DFT results

(11-1)-oriented Sc7CrO12 surface (C2/c, no. 15) by r²SCAN => ionization potential 5.20 eV
Na2LiGe3Se2S4 (P-1, no. 2) by HSE06 => cell volume per atom 25.0 Å³ per atom
AlMoO5 (C2/c, no. 15) by r²SCAN+U => cell volume per atom 13.5 Å³ per atom
Rb2Ni9In8Ga3 (R-3m, no. 166) by r²SCAN+rVV10 => proportion of the equilibrium particle surface occupied by the dominant facet type 84 %, Wulff shape flatness 9.49, elongation of the crystal's equilibrium form 1
LiInHfZrS6 (C2/c, no. 15) by r²SCAN, of the electrons alone, at long wavelengths => RI 2.560, optical birefringence 0.051
Ho2Ni2Cu (Immm, no. 71) by r²SCAN => volumetric mass density 9.84 g/cm³, decomposition energy (negative if stable) -7 meV per atom, N(E_F) 0.52 per eV per atom
(10-1)-oriented Sr2Cu2MgZrSe6 surface (P21/c, no. 14), against: TiO2 by HSE06, as a correction to r²SCAN (remark: about 1.0 eV more on a face of like energy) => HSE06 ionisation potential (IP) 4.62 eV, electron affinity (EA) from the HSE06 hybrid functional 3.29 eV
(001)-oriented Ni29Al5P5 surface (Pmmm, no. 47), same facet, different termination by r²SCAN => γ_surf 1.96 J/m^2
skippenite (Bi2TeSe2) (R-3m, no. 166) by r²SCAN+D4 => net spin moment 0.00 μ_B/atom
Mo2GeB2 (Pmmn, no. 59) by r²SCAN => formation energy per atom -0.23 eV atom⁻¹
YTi6S13Cl (R3, no. 146) by HSE06+D3 => net spin moment 0.00 μ_B/atom
SrCdGeS4 (Ama2, no. 40) by r²SCAN+rVV10 => volumetric mass density 3.92 g/cm³, decomposition energy (negative if stable) -32 meV per atom, crystal binding energy relative to isolated atoms 3.97 eV atom⁻¹; vs expt.: density = 3.908 g/cm³ (orthorhombic, calculated from lattice parameters)